First-principles data

Formula, Symmetry, System, Method, Remark, Result
low-density a-InGaZnO4 (ρ = 5.53 g/cm³), -, "O atom (bonded to 1 In, 1 Ga and 2 Zn at 1.94 to 2.17 Å), non-defective cell, melt-quench realization 3", LAK on r2SCAN geometries, "such values missed their lab check; a learned potential made the glass; the sign means little, as η is near 1", quadrupole coupling C_Q of ¹⁷O 2.23 MHz
hydroxylated α-cristobalite SiO2(101) with 4.9 single silanols per nm², -, "etch step (*O)2SiF2 + HCl(g) → (*O)SiClF2 + *OH (HCl breaking the Si-O back bond; once the site has reacted with 1 HF), 1.63 nm^2 surface supercell", ωB97M-V//r2SCAN+rVV10 with a CCSD(T) cluster correction, r2SCAN+rVV10 missed its lab check on barriers, activation barrier (from the adsorbed state) 1.84 eV; transition-state energy (relative to the separated reactants) 1.40 eV; reverse barrier 1.09 eV
bare TiN(100), -, "reaction RuO4 → RuO3* + O* at a full inhibitor layer of benzotriazole (bound by benzotriazole → C6H4N3* + ½ H2; 5.0 per nm²), less one molecule per cell,, 1.78 nm² cell", optB88-vdW//r2SCAN+rVV10, not checked against measurements; the top may be a constrained point on the way into the layer, "transition-state energy (relative to the separated reactants) 0.24 eV; shift of the transition-state energy by the inhibitor (inhibited less uninhibited surface, each at its best site) 6.31 eV"
SiC, P63mc, "4H polytype, in hydrostatic tension", DFT (PBEsol), -, hydrostatic tensile stress (at 0.8% mean linear strain) 5.05 GPa; hydrostatic tensile stress (at 2% mean linear strain) 11.7 GPa; hydrostatic tensile stress (at 4% mean linear strain) 20.7 GPa; hydrostatic tensile stress (at 6% mean linear strain) 27.3 GPa; hydrostatic tensile stress (at 8% mean linear strain) 32.2 GPa; hydrostatic tensile stress (at 10% mean linear strain) 35.5 GPa
C2H4* → 2 CH2* on Si-terminated NbSi2(10-12), -, -, harmonic transition-state theory on optB88-vdW//rev-vdW-DF2, the same calculation in rev-vdW-DF2 missed its lab check on barriers, "log10 of the forward rate constant in s⁻¹ (200 °C) 3.2; log10 of the forward rate constant in s⁻¹ (300 °C) 4.9; log10 of the forward rate constant in s⁻¹ (400 °C) 6.2; log10 of the backward rate constant in s⁻¹ (300 °C, per site at unit coverages) 1.5; log10 of the reaction probability per collision from the gas (300 °C) -3.0"
O2 adsorbed on Ru(10-15) with an O precoverage of 8.9 nm⁻², -, cell cross-section 1.35 nm^2, rev-vdW-DF2, "the layer rearranges into a higher form than its reference, and a lower one may exist; the search may have missed a lower arrangement of the layer", shortest bond from adsorbate O to surface Ru 1.95 Å; O-O bond length within the adsorbate 1.36 Å
Sr-doped polar orthorhombic Hf0.5Zr0.5O2 (Pca2₁) with Sr on 3.12% of cation sites and charge-compensating vacancies on 1.56% of O sites, -, "stress-free, single Zr16Hf15SrO63 special quasirandom structure, collective polarization reversal through the nonpolar tetragonal intermediate", DFT-LDA, not checked against measurements, "switching barrier 49.0 meV per formula unit; energy of the reversed state relative to the start, with the dopants left in place 27.2 meV per formula unit; spontaneous polarization (half the charge switched along c) 51.0 μC/cm²"
solid Cu(C9H15N2)2 (C9H15N2 has SMILES CCN=C(C)C=C1CCC[N-]1), -, "molecular crystal, sp. gr. C2/c, Z(primitive) = 2", rev-vdW-DF2, "this method missed its lab check on differences between like compounds; melting and decomposition are ignored; this method overstates metal-organics' vapor pressures, on average over tenfold; this functional's sublimation energies depend on the pseudopotentials", log10 of the vapor pressure in Pa (25 °C) -5.4; log10 of the vapor pressure in Pa (125 °C) 0.6; log10 of the vapor pressure in Pa (175 °C) 2.6; log10 of the vapor pressure in Pa (225 °C) 4.1; sublimation temperature at a vapor pressure of 1 Torr 436 K
free-standing (011) slab of polar orthorhombic (Pca21) HfO2 with 8 cation layers, -, "P ∥ c, 5 H2O(ads) per face, 37 Å² cell", r2SCAN on r2SCAN+rVV10 geometries, not checked against measurements; includes the effect of the field from its faces' net charge, "excess energy per surface area (mean of both faces, relative to the crystal and free H2O at 0 K) -0.593 J/m²; energy relative to the bulk monoclinic (P21/c) phase and free H2O at 0 K -110.1 meV per cation"
R3m InGaZnO4 with 25% of the Ga atoms replaced by Zr (3.1×10²¹ cm⁻³), -, "ordered uncharged dopants in a crystal with separate gallium and zinc layers, r2SCAN-optimized lattice of the undoped material, spin-orbit effects ignored", TASK on r2SCAN geometries, the same calculation in HSE06 missed its lab check; the Fermi level is uncertain, Fermi level above the valence band edge 4.643 eV; rise of the absorption edge 1.981 eV
D513 Ni2Al3(11-20) / 7 atomic planes of Ta-terminated rock-salt TaN(111) / D513 Ni2Al3(11-20) junction, -, "from bottom to top, 4:16:4 cell coincidence, strain no more than 2.1%, close-packed rows aligned", LAK + Landauer transport, the same calculation in r2SCAN missed its lab check on sharp joins of pure metals; an idealized interface, specific resistance 3.78 fΩ m²; mean electron reflection probability 67.5 %; Landauer conductance per area 0.1785 ×10¹⁵ S/m²
rhodium aluminide (RhAl), Pm-3m, "(100) surface, outer planes as cut: Al/Rh/Al/Rh at depths of 0.0/1.5/3.0/4.5 Å", optB88-vdW//rev-vdW-DF2, not checked against measurements, work function 4.22 eV